- Ba₂CdHfO₅ [Pmm2, orthorhombic]: r²SCAN theoretical density 7.19 g/cm^3, E_hull (compound itself excluded from the hull) 64 meV/atom, cohesive energy per atom 5.74 eV/atom
- BaSrTaNbO7 [Cm]: r²SCAN theoretical density 6.39 g/cm^3, E_hull (compound itself excluded from the hull) -1 meV/atom, cohesive energy per atom 6.73 eV/atom
- BaZrP₂ [R-3m, rhombohedral]: GGA-PBEsol theoretical density 5.06 g/cm^3, E_hull (compound itself excluded from the hull) 75 meV/atom, electronic density of states at the Fermi level N(EF) 0.19 per eV per atom
- CoCuZnGa [F-43m, cubic], spin-unpolarized: r²SCAN theoretical density 8.88 g/cm^3, cohesive energy per atom 3.26 eV/atom, electronic density of states at the Fermi level N(EF) 0.622 per eV per atom